Calculated properties

- beta-ZrSi: HISS near-Fermi-level density of states (DOS, window half-width ≈ 0.2 eV) 0.209 states/eV per atom, Fermi-surface average of v_F 5.809 10⁵ m/s
- Si11C (space group Pmm2), neutral Si vacancy (site 7 of 7), 48-atom cell: LDA (remark: doubtful) total spin magnetic moment of the cell 0.201 μ_B, maximum local spin moment 0.024 μ_B
- ZrTa2 (space group P63/mmc): r²SCAN+D3(BJ) volume 20 A^3/atom
- Ir3RuSi2 (space group Pmc21, No. 26): HSEsol near-Fermi-level density of states (DOS, window half-width ≈ 0.4 eV) 0.329 states/eV per atom
- MoPt4Ni3 (space group C2/m), neutral Pt-on-Ni antisite (next to 4 Ni and 8 Pt), 32-atom cell, from the pure elements: vdW-DF-cx (remark: doubtful: it includes the strain energy of another functional's geometry) defect formation enthalpy ΔH_f 0.1 eV
- ZnMgSe2 (space group Cm, No. 8), Ni atom occupying a Zn lattice site (Ni_Zn) (site 1 of 2), +0.8% biaxial strain in the (10-10) plane (cubic {211}), 1 in 8 substituted: N12 calculated maximum gap around the Fermi energy 0.766 eV, calculated highest occupied to lowest unoccupied eigenvalue gap 0.000 eV
- Rb2K4SbBi (space group P-6m2, No. 187), Cs atom occupying a Rb lattice site (Cs_Rb) (next to 3 Bi and 6 K), 1 out of 6: r2SCAN ΔE_sub 0.1 eV
- CsScMnBr6 (space group P312), (11-20) surface, 6.8 Å film: PBEsol CBM depth below vacuum 3.9 eV
- K2MgCoH6 (space group P-3), neutral K vacancy, 30-atom cell, from the pure elements: HSE06 (remark: doubtful: it includes the strain energy of another functional's geometry) defect formation enthalpy ΔH_f 0.0 eV
- ZrSn3S4Se4 (space group C2/m): evGW@r²SCAN calculated maximum gap around the Fermi energy 0.927 eV, calculated highest occupied to lowest unoccupied eigenvalue gap 0.927 eV
- Sc3AsTe2 (space group C2/c, No. 15), (010) surface plane, 12.0 Å thick layer: PBEsol surface energy σ 1.2 J/m²
- Al3AgNi2 (space group P4/mmm, No. 123), neutral antisite Ni on the Ag sublattice (Ni_Ag), calculated in a cell of 24 atoms: r2SCAN mean outward relaxation of the nearest neighbours around the defect -0.062 Å, largest displacement magnitude among host-lattice atoms 0.098 Å